With rSCAN, we obtain for orthorhombic In2Ga2NP2As in Pmm2 (remark: doubtful: it includes the strain energy of another functional's geometry) an energy of mixing from In4NP2As and Ga4NP2As in the Pmm2 structure of 47.69 meV/atom. With HSE06, we obtain for orthorhombic InGa3NP2As in Pmm2 an energy of mixing from In4NP2As and Ga4NP2As in the Pmm2 structure of -27.77 meV/atom.